First-principles data

Task: estimate the r2SCAN result for CaNi2Al3 (space group P6/mmm).
Answer: ΔH_f -0.48 eV/atom

Task: estimate the r2SCAN result for HgZnGeS₄ (space group I4̄, #82).
Answer: ΔH_f -0.49 eV/atom

Q: What does PBEsol give for Hf₂Al (space group I4/mcm, #140)?
A: The atomic volume is 19.8 Å³ per atom.

Task: estimate the r2SCAN result for interstitial aluminum (Alᵢ) in Ni₁₃Pd₂ (space group P1̄, #2).
Answer: binding energy for single-Al insertion 0.63 eV, voltage on addition of one Al atom 0.21 V, partial atomic volume of a single added Al atom 15.3 Å^3 and ΔM_tot of the cell on adding one Al atom -1.44 μB

Q: What does the study of a defect (r2SCAN+rVV10, along one configuration coordinate) give for antimony replacing tellurium (SbTe) in Mg₃HgTe₄ (space group P4̄3m, #215)?
A: The Huang–Rhys parameter S of the defect center is 14.0 and the acceptor emission bandwidth at RT is 0.34 eV.

Q: What does r2SCAN give for Rb₂NaPoO₃(OH)₃ (space group R3, #146) (without spin polarization)?
A: The ΔH_f is -1.24 eV/atom.

Q: What does DD-RSH-CAM give for Cd₅TeS₄ (space group Cm, #8)?
A: The calculated DD-RSH-CAM band gap is 1.69 eV.
Experimentally, CdS0.8Te0.2 (alloy, wurtzite, P63mc) has an optical gap of 2.0 eV (film, direct allowed transition, optical transmission).

Q: What does r2SCAN give for Sc₂Ge(1 1 2) (space group Pnma, #62)?
A: The workfunction is 3.58 eV.

Task: estimate the r2SCAN, from the elastic constants result for Lu17Al6MoO36 (space group P1).
Answer: longitudinal sound velocity v_l (polycrystalline average) 5.75 km/s, shear-wave speed in the polycrystal 3.04 km/s and θ_D from the elastic constants C_ij 436 K

Task: estimate the r2SCAN result for chalcopyrite AgGaSe2 (space group I-42d).
Answer: crystal density 5.60 g/cc, decomposition energy (negative if stable) -39 meV/atom and cohesive energy 3.23 eV/atom
Measurements on it find a density of 5.84 g/cm³ (chalcopyrite, X-ray) and a cohesive energy of 3.651 eV per atom (mass spectrometry).

Task: estimate the r2SCAN result for a neutral vacant oxygen site (VO) in BiCu₂O₄ (space group I4₁/a, #88).
Answer: total magnetic moment change ΔM upon vacancy formation 0.00 μB

Task: estimate the LDA result for HfZr₂C₃(101̄2) (space group P3̄m1, #164).
Answer: workfunction 4.38 eV

Task: estimate the r2SCAN result for the (116) surface of LaGa2Al2 (space group I4/mmm).
Answer: workfunction 3.87 eV

Task: estimate the r2SCAN result for BiGaO₃ (space group Pcca, #54).
Answer: crystal density 7.80 g/cc, decomposition energy (negative if stable) 16 meV/atom and cohesive energy 4.41 eV/atom

Q: What does r2SCAN give for SrMg7Zn56O64 (space group Cm)?
A: The net magnetic moment μ is 0.00 μB/atom.

Q: What does HSE06 give for C4A3 (space group I4̄3m, #217)?
A: The calculated bandgap energy is 5.56 eV.

Q: What does r2SCANh give for Sr₇Mg₁₆NiP₁₆ (space group Cm, #8)?
A: The maximum local moment m_max is 1.46 μB, the saturation magnetization is 0.00 T and the E(lowest non-FM order) − E(FM) is -5 meV per magnetic atom.

Task: estimate the r2SCAN result for defect chalcopyrite zinc selenogallate (space group I4̄, #82).
Answer: G-modulus 28 GPa and modulus of elasticity in tension 69 GPa

Q: What does HSEsol give for Bi₁₁Sc₁₂O₄₄(PO₄) (space group C2, #5)?
A: The calculated band gap with SOC is 2.77 eV, the crystal density is 6.96 g/cc and the decomposition energy (negative if stable) is 73 meV/atom.

Task: estimate the r2SCAN result for a neutral vacant oxygen site (Va_O) in CuCdVO₄ (space group Cmcm, #63).
Answer: total magnetic moment change ΔM upon vacancy formation 0.00 μB

Q: What does HSE06 give for ThB₄O₈ (space group C2/c, #15)?
A: The calculated E_g^dir is 7.04 eV, the crystal density is 5.97 g/cc and the decomposition energy (negative if stable) is -5 meV/atom.

Q: What does r2SCANh give for LuTi₁₅O₃₂ (space group P4̄m2, #115)?
A: The atomic volume is 11.6 Å³ per atom.

Q: What does r2SCAN give for Hf₈Ti₂₄N₃₂Cl (space group Amm2, #38) (without spin polarization)?
A: The ΔH_f is -1.80 eV/atom.

Q: What does r2SCAN give for PdAsSe(1 0 0) (space group P2₁3, #198)?
A: The r2SCAN energy change on adsorption of CH₄ without dissociation is -0.07 eV.